DFT results

With DFT (r2SCAN), we obtain for Mg2RhAu (P4/mmm) a density of states within about 0.4 eV of the Fermi level of 0.306 states/eV per atom.